Formula & Space group & Functional & Remark & Barrier to splitting adsorbed H2S in the try's functional [eV] & Transition-state energy for splitting H2S in the try's functional [eV] & Energy of H2S's fragments side by side in the try's functional [eV] \\
\hline
ScBiS$_{3}$(10-1) surface & P2$_{1}$/m & r²SCAN+rVV10 & on (10−1), nearest to S and Sc & 0.52 & -0.26 & -0.41 \\